Crystal & Symmetry & Case & observed & Method & Result \\
\hline
tetragonal carbon diselenide & No. 136 & P41212 starting geometry & - & DFT (LDA) & average volume per atom 26.2 Å³ per atom \\
cubic indium metal & No. 225 & - & In (phase not stated): band gap 0 eV (a metal, no gap) & hybrid DFT (HSE06) & computed band gap 0.00 eV \\